Computed values

polar orthorhombic HfO2 [Pca21], C substitutional on O (C_O), charge -1, spin 1/2, on the O site with 4 Hf at a mean 2.18 Å, about C1 symmetry, nucleus: O with 3 Hf at 2.02 to 2.16 Å, 2.84 Å from the atom with the most spin by r2SCAN on HSE06 geometries (remark: the electron may be partly the host's own; in a test radical the isotropic part was over 25% off the all-electron value) => isotropic part of the ¹⁷O hyperfine tensor -6.69 MHz, ¹⁷O dipolar hyperfine coupling T (A∥ = a_iso + 2T) -2.76 MHz
alpha-quartz SiO2 [P3221], O self-interstitial (O_i), charge +1, spin 1/2, about C1 symmetry, nucleus: O with 1 O at 1.31 Å and 1 Si at 1.77 Å, part of the defect, 1.31 Å from the atom with the most spin by DD-PBE0 on HSE06 geometries => isotropic part of the ¹⁷O hyperfine tensor -61.4 MHz, ¹⁷O dipolar hyperfine coupling T (A∥ = a_iso + 2T) -88.9 MHz, quadrupolar coupling constant χ of oxygen-17 -13.6 MHz, Voronoi atomic spin population ρ 0.483 electrons
alpha-Al2O3, interstitial Cu atom (Cu_i), charge 0, spin 1/2, about C1 symmetry, nucleus: O with 4 Al at 1.84 to 2.10 Å and 1 Cu at 2.35 Å, 2.1 Å from the atom with the most spin by DD-PBE0 on HSE06 geometries (remark: this charge is never the stable one) => isotropic part of the ¹⁷O hyperfine tensor -171 MHz, ¹⁷O dipolar hyperfine coupling T (A∥ = a_iso + 2T) -14.3 MHz, Voronoi atomic spin population ρ 0.101 electrons